Sb₂AsPO₁₀ [C2]
functional: LDA
remark: doubtful: it includes the strain energy of another functional's geometry
energy of mixing from SbPO5 and SbAsO5 in the C2/c structure: 7.505 meV/atom